crystal	system	theory	remark	result
the reaction H2O* + Br* → HBr* + OH* on Mo(111)	-	r²SCAN+rVV10//rev-vdW-DF2	the same calculation in rev-vdW-DF2 missed its lab check; the saddle is mainly another motion than the bond's breaking	activation barrier from the separately adsorbed reactants 1.67 eV
Si–Ge oxidation by H2O2(aq) in SiGe modeled as the SiH2(GeH3)-GeH3 cluster	3 further explicit waters, etchant at 1 mol/L, an alternative to the lowest path found, one-step oxidation	ωB97M-V/C-PCM//B3LYP-D4	this method missed its lab check; ωB97M-V's barriers for Ge and SiGe are far above those from measured etch rates	Gibbs energy barrier at 25 °C (largest rise from the reactants or any minimum reached first) 146.1 kJ/mol
Ge dangling bond back-bonded to three Ge atoms near the GeO2/Ge(001) interface	0.9 Å into the Ge from interface 1, total charge 0, reaction: Ge-H + H′2 → Ge-H′ + HH′	r²SCAN+rVV10	one path at one site in one model; not checked against measurements	forward barrier 2.87 eV; reverse barrier 2.89 eV; reaction energy (final less initial state) -0.02 eV
amorphous InGaZnO4 (cooled at 3 K/ps)	O atom (bonded to 3 In and 1 Ga; 3.09 Å from the defect) at an O vacancy (charge +2; the missing O was bonded to 1 In and 2 Ga; nearest metals Ga at 2.4 Å, Zn at 2.7 Å, Ga at 2.7 Å, In at 2.8 Å and Zn at 2.8 Å)	LAK on r²SCAN geometries	such values missed their lab check; a learned potential made the glass	quadrupole coupling C_Q of ¹⁷O -3.43 MHz
aqueous conversion of [Fe(C6H5N3)(H2O)5]³⁺ (octahedral, sextet, ligand bound by 1 ring N, protonated at ring N) to [Fe(C6H6N3)(OH)(H2O)4]³⁺ (octahedral, sextet, ligand bound by 1 ring N, protonated at ring N ×2)	balanced by liquid water; ligand, in any protonation state: benzotriazole	r²SCAN-D4/SMD//B3LYP-D4 with no outer waters	not checked against measurements	standard Gibbs energy change at 25 °C 25.4 kJ/mol
AlN(0001), with NH2 on three in four of the top Al atoms and NH3 on the rest	acetic acid adsorbed, 1.00 nm² cell	r²SCAN+rVV10	the polar slab has an unscreened field	change in the cell's dipole moment on adsorption (positive if its positive end points outward) -0.17 e Å; zero-point correction to the adsorption energy 0.01 eV; harmonic entropy of adsorption (250 °C, 1 bar) -160 J/(mol K)
Se on Pt's site in free-standing monolayer 1T-PtSe2	-	rev-vdW-DF2	such values missed their lab check	transition level above valence band (+1/0) -0.10 eV; transition level below conduction band (+1/0) 1.40 eV; transition level relative to the vacuum level (+1/0) -5.96 eV
polar Pca2₁ HfO2 containing Sr on 6.25% of cation sites together with compensating O-site vacancies on 3.12% of O sites	stress-free, one quasi-random Hf30Sr2O62 cell	r²SCAN+rVV10	-	mean Born effective charge of Sr 2.65 e; mean Born effective charge of Hf 5.14 e; mean Born effective charge of O -2.57 e